DFT (PBE) predicts that Ba2SrCaTi4O12 (I4/mmm, No. 139) (remark: doubtful: it includes the strain energy of another functional's geometry) has a formation energy referenced to the P4/mmm phases of BaSrTi2O6 and BaCaTi2O6 of 0.139 meV per atom.